Calculated properties

Crystal, Space group, Case, Method, Remark, Result, measured
monoclinic InGeTe3, P2_1/m, -, HSE06, -, "near-Fermi-level density of states (DOS, window half-width ≈ 0.2 eV) 0.219 states/eV per atom", -
tetragonal cesium iron antimonide (CsFeSb), P4/nmm, -, PBEsol, -, volume per atom 36.5 Å^3/atom, -
orthorhombic ordered Hf0.5Zr1.5MoSi2, Amm2, under biaxial strain of -2% in the (001) plane, HSE12, -, E_strained − E_unstrained 16.08 meV atom⁻¹; mean in-plane stress (negative in compression) -7.881 GPa, -
monoclinic magnesium mercury sulfide (MgHg2S3), Cc, +2.4% [010] uniaxial strain, r2SCAN, -, volume per atom 25.0 Å^3/atom, -
orthorhombic La4GeAsSe2, Imma, "ordered, space group Imma, 46% unlike pairs", SevenNet-0 (machine-learned potential), -, ΔE relative to the P2/m configuration 0.208 meV atom⁻¹, -
tetragonal lithium plutonium oxide (Li3PuO4), I4/mmm, -, SevenNet-0 (machine-learned potential), without LO-TO splitting, top zone-centre optical mode 670 1/cm, -
tetragonal Pt-Hg-In compound Pt3HgIn2, P4/mmm, -, PBEsol, doubtful, lattice parameter c 11.18 Å, -
trigonal calcium cadmium oxide (Ca2CdO3), P-3m1, -, r2SCAN, -, electron effective mass 0.41 mₑ, -
GeSi7, I-42m, -, CHGNet 0.3.0 (machine-learned potential), without LO-TO splitting, top zone-centre optical mode 410 1/cm, -
orthorhombic CdSiAs2, Fdd2, -, PBEsol, -, a-axis length 8.322 Å; b lattice parameter 8.322 Å; lattice parameter c 10.98 Å; ρ_calc 5.074 g/cm3; average nearest-neighbour interatomic distance 2.434 Å, "CdSiAs2 (chalcopyrite, I-42d): density = 5.12 g/cm³ (from lattice constants)"
monoclinic sodium iridium sulfide (Na4IrS4), C2/m, -, optB88-vdW, not the ground state, calculated band gap 0.00 eV, -
In4BiTe3, I4/mmm, -, PBEsol, -, volume per atom 29.3 Å^3/atom, -
monoclinic ordered Pb2SnS1.5Se1.5, Cm, -, r2SCANh+SOC, doubtful, calculated lowest direct band-gap energy E_dir 0.624 eV, -
Ta6FeC3S6, C2/m, -, PBEsol+DMFT, -, mass enhancement factor 1.181, -
rhombohedral scandium tantalum oxide (Sc6TaO12), R-3, -, MACE-MPA-0 (machine-learned potential), -, bulk modulus K 160 GPa, -
cubic Zr-Co compound ZrCo5, F-43m, -2.4% [111] uniaxial strain, SevenNet-l3i5 (machine-learned potential), -, volume per atom 12.7 Å^3/atom, -